When a Ga atom (bonded to 4 O at 1.79 to 1.91 Å) in amorphous InGaZnO4 (defect-free, quenched sample 5) is calculated with r2SCAN with semicore states (remark: such values missed their lab check; a learned potential made the glass), the gallium-71 quadrupolar coupling C_Q is 23.1 MHz.